Q: What does r2SCAN with the gap of HSE06, with independent particles give for CaReB4 (Pbam)?
A: The extinction coefficient κ of the film at a wavelength of 193 nm is 1.99, the film RI at 193 nm is 2.13 and the thickness for OD 3 at 193 nm is 53 nm.

Task: estimate the r2SCAN+rVV10 with the gap of HSE06, with independent particles result for Cs$_{2}$In$_{2}$TeS$_{3}$ (Cm).
Answer: extinction coefficient κ of the film at a wavelength of 193 nm 1.53 and film RI at 193 nm 2.14